## substitutional C on an O site near the amorphous SiO2/amorphous InGaZnO4 interface, 5.4 Å into the amorphous InGaZnO4 from interface 1
HSE06 results
remark: one site in one model; a metastable level; the glass itself may hold the carrier; includes a wider rearrangement of the stack; an unsure charge correction; this method missed its lab check
thermodynamic charge-state transition energy (+3/+2) measured from the valence band top of amorphous InGaZnO4: 2.12 eV

## substitutional N on an O site near the amorphous Al2O3/amorphous InGaZnO4 interface, 6.6 Å into the amorphous InGaZnO4 from interface 2, at a site bonded to 2 Ga + 1 In + 1 Zn
TASK results
remark: one site in one model; a metastable level in HSE06; includes a wider rearrangement of the stack; not converged with the cell's size; an unsure charge correction; the same calculation in HSE06 missed its lab check
thermodynamic charge-state transition energy (+5/+4) measured from the valence band top of amorphous InGaZnO4: 1.26 eV
thermodynamic charge-state transition energy (+4/+3) measured from the valence band top of amorphous InGaZnO4: 1.43 eV